compound; symmetry; system; functional; result; experiment
NaBeAs; P63/mmc; -; r²SCAN; formation energy -0.5 eV/atom; -
Na2CuF4; P21/c; -; r2SCAN+rVV10; "density 3.74 g/cm³; energy above competing phases -16 meV/atom; cohesive energy 3.96 eV/atom"; -
EuFe2As2; I4/mmm; -; r²SCAN; "density 7.19 g/cm³; energy above competing phases -55 meV/atom; cohesive energy 4.10 eV/atom; states at Fermi level 0.23 per eV per atom"; -
CrTi2Te4; C2/m; -; r²SCAN; "density 6.17 g/cm³; energy above competing phases -8 meV/atom; cohesive energy 3.88 eV/atom; states at Fermi level 0.26 per eV per atom"; -
Ac2O2Se; Pnma; -; PBE; net magnetic moment 0.0 μB/atom; -
Co2BeGe2; I4/mmm; no spin; r²SCAN; formation energy 0.2 eV/atom; -
KBaRuO4; P4/nmm; -; r²SCAN; "largest atomic moment 1.27 μB; magnetisation 0.00 T; lead of parallel spins over the best other order -78 meV per magnetic atom"; -
TlInGe2Se6; P1; -; r2SCAN+rVV10; volume 28 Å³/atom; -
LiLaTl; P-62m; -; r²SCAN; "density 7.01 g/cm³; energy above competing phases 2 meV/atom; cohesive energy 2.94 eV/atom; states at Fermi level 0.92 per eV per atom"; -
cubic WO3; -; -; r²SCAN; formation energy -2.2 eV/atom; formation enthalpy = -843 kJ/mol (ReO3 type)
3R-MoS2; R3m; -; vdW-DF3-opt2; density 5.01 g/cm³; density = 5.0098 g/cm³ (3R, single crystal)
KNi2P2; I4/mmm; compare: structure; PBEsol; band gap in PBEsol 0.00 eV; -